Calculated properties

According to r²SCAN-D4//ωB97X-D3(BJ), the ionizing collision of an electron with a free TiI molecule yielding Ti + I⁺ + 2e (remark: not checked against measurements; includes a large, rough spin-orbit shift; a ground state's spin is unsure) has a thermochemical threshold at 0 K of 14.13 eV.
At the PBE0-D3(BJ)//ωB97X-D3(BJ) level, the gas-phase ion-pair formation e⁻ + MoOBr2 → MoOBr⁺ + Br⁻ + e⁻ (remark: not checked against measurements) shows a thermochemical threshold at 0 K of 8.75 eV.
At the ωB97M-V//ωB97X-D3(BJ) level, the gas-phase dissociative electron attachment e⁻ + CI2 → CI + I⁻ (remark: not checked against measurements) shows a thermochemical threshold at 0 K of -0.93 eV.
According to ωB97M-V//ωB97X-D3(BJ), the gas-phase ion-pair formation e⁻ + CdMe → Cd⁺ + CH3⁻ + e⁻ (remark: not checked against measurements) has a thermochemical threshold at 0 K of 9.21 eV.
According to B2GP-PLYP-D3(BJ)//ωB97X-D3(BJ), the gas-phase dissociative ionization e⁻ + ZnBr2 → ZnBr + Br⁺ + 2 e⁻ (remark: not checked against measurements) has a thermochemical threshold at 0 K of 15.44 eV.
At the B2GP-PLYP-D3(BJ)//ωB97X-D3(BJ) level, MoOBr$_{2}$⁺ formation from gas-phase MoOBr$_{3}$ (e⁻ + MoOBr$_{3}$ → MoOBr$_{2}$⁺ + Br + 2e⁻) (remark: not checked against measurements) shows a thermochemical threshold at 0 K of 11.69 eV.
At the B2GP-PLYP-D3(BJ)//ωB97X-D3(BJ) level, the gas-phase dissociative ionization e⁻ + SiEt(OMe) → Si(OMe) + C2H5⁺ + 2 e⁻ (remark: not checked against measurements) shows a thermochemical threshold at 0 K of 10.96 eV.
At the r²SCAN-D4//ωB97X-D3(BJ) level, the gas-phase electron-impact dissociative ionization Pt(CO) + e⁻ → CO⁺ + Pt + 2e⁻ (remark: not checked against measurements; includes a large, rough spin-orbit shift; a ground state's spin is unsure) shows a thermochemical threshold at 0 K of 17.17 eV.
According to r²SCAN-D4//ωB97X-D3(BJ), CFCl$_{2}$⁺ formation from gas-phase CF$_{2}$Cl$_{2}$ (e⁻ + CF$_{2}$Cl$_{2}$ → CFCl$_{2}$⁺ + F + 2e⁻) has a thermochemical threshold at 0 K of 12.97 eV.
At the CCSD(T)//ωB97X-D3(BJ) level, the gas-phase dissociative electron attachment e⁻ + TiCl2(OH) → TiCl(OH) + Cl⁻ (remark: not checked against measurements) shows a thermochemical threshold at 0 K of 1.25 eV.
At the r²SCAN-D4//ωB97X-D3(BJ) level, the gas-phase ion-pair formation e⁻ + AlMe2(OSiH3) → AlMe2⁺ + SiH3O⁻ + e⁻ (remark: not checked against measurements) shows a thermochemical threshold at 0 K of 8.82 eV.
According to ωB97M-V//ωB97X-D3(BJ), the gas-phase dissociative electron attachment e⁻ + SiH3(tBu) → SiH3⁻ + tBu (remark: not checked against measurements) has a thermochemical threshold at 0 K of 1.93 eV.
According to PBE0-D3(BJ)//ωB97X-D3(BJ), the gas-phase ion-pair formation e⁻ + WO(OMe)2 → WO(OMe)⁻ + OCH3⁺ (rearranged) + e⁻ (remark: not checked against measurements; a ground state's spin is unsure) has a thermochemical threshold at 0 K of 10.77 eV.
According to PBE0-D3(BJ)//ωB97X-D3(BJ), formation of C3H5⁻ (allyl anion) and neutral In by DEA to gaseous In(allyl) (remark: not checked against measurements; a structure keeps a stray imaginary mode) has a thermochemical threshold at 0 K of 1.45 eV.
According to PBE0-D3(BJ)//ωB97X-D3(BJ), dissociative electron attachment to gas-phase PHBr yielding PH⁻ + Br (remark: not checked against measurements) has a thermochemical threshold at 0 K of 1.86 eV.
At the B2GP-PLYP-D3(BJ)//ωB97X-D3(BJ) level, the gas-phase DEA reaction IrFCl2 + e⁻ → IrCl2⁻ + F (remark: not checked against measurements) shows a thermochemical threshold at 0 K of 0.12 eV.
At the r²SCAN-D4//ωB97X-D3(BJ) level, the gas-phase dissociative ionization e⁻ + Co(MeCp)H → Co(MeCp) + H⁺ + 2 e⁻ (remark: not checked against measurements) shows a thermochemical threshold at 0 K of 16.69 eV.
At the r²SCAN-D4//ωB97X-D3(BJ) level, Br⁺ fragment ion production via e⁻ + SnCl$_{2}$Br$_{2}$ → SnCl$_{2}$Br + Br⁺ + 2e⁻ in the gas phase (remark: not checked against measurements) shows a thermochemical threshold at 0 K of 14.75 eV.
At the PBE0-D3(BJ)//ωB97X-D3(BJ) level, ReOCl⁺ formation from gas-phase ReOCl$_{2}$ (e⁻ + ReOCl$_{2}$ → ReOCl⁺ + Cl + 2e⁻) (remark: not checked against measurements) shows a thermochemical threshold at 0 K of 13.23 eV.
At the r²SCAN-D4//ωB97X-D3(BJ) level, the gas-phase dissociative ionization e⁻ + BHEt → BH + C2H5⁺ + 2 e⁻ (remark: not checked against measurements) shows a thermochemical threshold at 0 K of 12.01 eV.
According to B2GP-PLYP-D3(BJ)//ωB97X-D3(BJ), the gas-phase ion-pair formation e⁻ + HfCl3(OtBu) → HfCl2(OtBu)⁺ + Cl⁻ + e⁻ (remark: not checked against measurements) has a thermochemical threshold at 0 K of 8.71 eV.
According to ωB97M-V//ωB97X-D3(BJ), the gas-phase dissociative electron attachment e⁻ + SiCl3(NMe2) → SiCl2(NMe2)⁻ + Cl (remark: not checked against measurements) has a thermochemical threshold at 0 K of 2.42 eV.
At the B2GP-PLYP-D3(BJ)//ωB97X-D3(BJ) level, the gas-phase dissociative ionization e⁻ + RuCpCl → RuCp + Cl⁺ + 2 e⁻ (remark: not checked against measurements) shows a thermochemical threshold at 0 K of 17.90 eV.
According to PBE0-D3(BJ)//ωB97X-D3(BJ), the gas-phase dissociative electron attachment e⁻ + GeCl2(OH) → GeCl2 + OH⁻ (remark: not checked against measurements) has a thermochemical threshold at 0 K of 0.61 eV.
According to PBE0-D3(BJ)//ωB97X-D3(BJ), the electron-induced dipolar dissociation of gaseous WO(OH)$_{2}$ into WO(OH)⁺ and OH⁻ (remark: not checked against measurements) has a thermochemical threshold at 0 K of 11.60 eV.
According to B2GP-PLYP-D3(BJ)//ωB97X-D3(BJ), the gas-phase ion-pair formation e⁻ + GeF4(py) → GeF4⁻ + pyridine⁺ + e⁻ (py: pyridine) (remark: not checked against measurements) has a thermochemical threshold at 0 K of 8.58 eV.
According to PBE0-D3(BJ)//ωB97X-D3(BJ), the gas-phase ion-pair formation e⁻ + MoCl(OMe) → MoCl⁻ + OCH3⁺ (rearranged) + e⁻ (remark: not checked against measurements; a ground state's spin is unsure) has a thermochemical threshold at 0 K of 9.63 eV.
According to B2GP-PLYP-D3(BJ)//ωB97X-D3(BJ), NCC⁺ formation from gas-phase C$_{2}$N$_{2}$ (e⁻ + C$_{2}$N$_{2}$ → NCC⁺ + N + 2e⁻) (parent molecule: cyanogen) (remark: this method's mean absolute error is over its lab check's limit) has a thermochemical threshold at 0 K of 19.53 eV.
According to ωB97M-V//ωB97X-D3(BJ), the gas-phase ion-pair formation e⁻ + BCl2(StBu) → BCl2⁻ + StBu⁺ (rearranged) + e⁻ (remark: not checked against measurements) has a thermochemical threshold at 0 K of 9.35 eV.
At the CCSD(T)//ωB97X-D3(BJ) level, SiHCl⁺ formation from gas-phase SiHClBr (e⁻ + SiHClBr → SiHCl⁺ + Br + 2e⁻) (remark: not checked against measurements) shows a thermochemical threshold at 0 K of 11.75 eV.
At the PBE0-D3(BJ)//ωB97X-D3(BJ) level, the dissociation of an isolated Al(O)H molecule into AlH and O⁻ upon capture of a free electron (remark: not checked against measurements) shows a thermochemical threshold at 0 K of 3.66 eV.
At the r²SCAN-D4//ωB97X-D3(BJ) level, the gas-phase dissociative electron attachment e⁻ + WCp2H → WCpH⁻ + Cp (remark: not checked against measurements) shows a thermochemical threshold at 0 K of 4.50 eV.